DFT results

At the PBEsol level, one Cu adatom on Cu(111) with substitutional Ru at x = 0.25 in the first atomic layer (remark: the added element's arrangement is assumed) shows a d_min(adatom–Cu) at the lowest-energy adsorption site of 2.38 Å, a Δz from the clean surface's topmost atom, at the most stable binding site of 1.87 Å, a Bader charge in the most favourable adsorption site of 0.09 e and a magnitude of the Hirshfeld atomic spin population N↑ − N↓ of the adatom at the minimum-energy site of 0.00 Bohr magnetons.